| Formula | Case | Theory | Remark | Mean ICOHP of the intact back bonds to Pd before the modification (surface Pd bonded to 1 Br of the added atoms) [eV] | Mean ICOHP of the intact back bonds to Pd after the modification (surface Pd bonded to 1 Br of the added atoms) [eV] |
|---|---|---|---|---|---|
| initially unpassivated palladium (111) surface with bromine adsorbed to an areal density of 3.8 atoms/nm² | surface unit cell of 0.79 nm² | r2SCAN+rVV10 | from a provisional projection; its electronic state is in doubt; r2SCAN+rVV10's magnetism here may be an artefact | -0.91 | -0.86 |